* CCCC* → 2 C2* on Ir(111): harmonic transition-state theory on RPBE//rev-vdW-DF2 log10 of the forward rate constant in s⁻¹ (200 °C) -0.4, log10 of the forward rate constant in s⁻¹ (300 °C) 2.0, log10 of the forward rate constant in s⁻¹ (400 °C) 3.7, log10 of the backward rate constant in s⁻¹ (300 °C, per site at unit coverages) 2.2
* the reaction Ru(cod)* → Ru(cyclo[CCH2CH2CHCHCH2CH2CH])* + H* on Ru(0001), cod: 1,5-cyclooctadiene: harmonic transition-state theory on rev-vdW-DF2 (remark: this method missed its lab check on barriers) log10 of the forward rate constant in s⁻¹ (200 °C) 11.7, log10 of the forward rate constant in s⁻¹ (300 °C) 11.9, log10 of the forward rate constant in s⁻¹ (400 °C) 12.0, log10 of the backward rate constant in s⁻¹ (300 °C, per site at unit coverages) 7.0
* the reaction MoO(N(CH3)2)* → MoO* + N(CH3)2* on Mo(321): harmonic transition-state theory on r2SCAN+rVV10//rev-vdW-DF2 (remark: the same calculation in rev-vdW-DF2 missed its lab check on barriers) log10 of the forward rate constant in s⁻¹ (200 °C) 6.4, log10 of the forward rate constant in s⁻¹ (300 °C) 7.6, log10 of the forward rate constant in s⁻¹ (400 °C) 8.4, log10 of the backward rate constant in s⁻¹ (300 °C, per site at unit coverages) 2.6
* reaction Rh(acac)* → Rh* + acac* on Rh(211), acac: acetylacetonate: harmonic transition-state theory on r2SCAN+rVV10//rev-vdW-DF2 (remark: the same calculation in rev-vdW-DF2 missed its lab check on barriers; the slab's lower magnetic state isn't used) log10 of the forward rate constant in s⁻¹ (200 °C) 7.5, log10 of the forward rate constant in s⁻¹ (300 °C) 8.5, log10 of the forward rate constant in s⁻¹ (400 °C) 9.1, log10 of the backward rate constant in s⁻¹ (300 °C, per site at unit coverages) 8.3